- SrZrRu6Si4 [P6/mmm]: DFT-PBEsol density of states within about 0.4 eV of the Fermi energy 0.850 states/eV per atom
- SbNiO3 [R-3c]: MACE-MPA-0 (machine-learned potential) (remark: doubtful: it relaxed to a cell whose proportions differ from the given one's by over 8%) Hill-averaged shear modulus GH 55.17 GPa, Young's modulus E in the Hill approximation 146.8 GPa, elastic modulus C11 270.3 GPa, elastic modulus C12 168.9 GPa, elastic modulus C13 88.40 GPa, elastic modulus C33 159.6 GPa
- hafnium silicon telluride (HfSiTe), 2D slab, under an in-plane biaxial strain of +2%: optB88-vdW lowest q = 0 optical phonon frequency ν_opt (minus sign if imaginary) 42.55 cm-1
- MoSeTe [P3m1], -1.5% biaxial strain in the (0001) plane: PET-OMat-S+D3(BJ) (machine-learned potential) volume 21.4 Å3/atom
- Al4P3Sb [Cm]: PET-OMat-S (machine-learned potential) lowest q = 0 optical phonon frequency ν_opt (minus sign if imaginary) 65.45 cm-1
- ordered Ga0.5In0.25Al0.25Sb [P3m1]: DFT-PBEsol (remark: without LO-TO splitting) highest phonon wavenumber at q = 0 (without LO–TO splitting) 311 cm-1
- ordered Hf0.5Zr0.5N [P-6m2], biaxial ε∥ = +0.75%, (10-10) plane: PET-OMat-S (machine-learned potential) strain-induced change in total energy 1.953 meV/atom, ⟨σ∥⟩ (tension positive) 3.589 GPa
- Ti4Cr2CN [P-3m1]: DFT-PBE (remark: doubtful: it includes the strain energy of another functional's geometry) formation enthalpy -0.50 eV/atom
- w-boron nitride, uniaxially strained by -1.5% along [0001]: PBEsol+D3(BJ) me* 0.40 m_e
- NbWN2Br2 [P-6m2]: PET-OMat-S (machine-learned potential) (remark: without LO-TO splitting) highest phonon wavenumber at q = 0 (without LO–TO splitting) 542 cm-1
- CsCdI2Br [Pmmm], +2.4% strain along [010], no Poisson relaxation: DFT-PBEsol average nearest-neighbor distance 3.107 Å, smallest first-neighbour distance of cesium 3.979 Å, longest center-to-vertex distance in the Cs coordination polyhedron 4.863 Å
- V2Si3C5 [P3m1]: MACE-MPA-0 (machine-learned potential) elastic modulus C44 65.86 GPa
- ordered W0.5Mo0.5S2 [P-3m1]: PET-OMat-S (machine-learned potential) (remark: doubtful: it includes the strain energy of another functional's geometry) formation enthalpy -0.83 eV/atom
- NbO2F [P4/mmm]: DFT-PBEsol volume 15.0 Å3/atom
- Y3AlO6 [R3]: DFT (r2SCAN) Hill-averaged shear modulus GH 73.16 GPa, Young's modulus E in the Hill approximation 189.7 GPa, elastic modulus C11 303.0 GPa, elastic modulus C12 149.0 GPa, elastic modulus C13 95.10 GPa
- Hf2ZrVSe8 [P-3m1]: rVV10 formation enthalpy -1.10 eV/atom